Computed values

## bare W(110), reaction Mo(C6H6)2 → C12H11Mo* + H* (by C-H scission) at a full inhibitor layer of (dimethylamino)trimethylsilane (bound by SiMe3(NMe2) → SiC5H14N* + ½ H2; 2.0 per nm²), less one molecule per cell,, 1.48 nm² cell
r²SCAN+rVV10 results
atoms-in-molecules (AIM) charge of the reacting W atom at the transition state: 0.36 e
atoms-in-molecules (AIM) charge of the reacting C atom at the transition state: -0.45 e
atoms-in-molecules (AIM) charge of the reacting H atom at the transition state: -0.16 e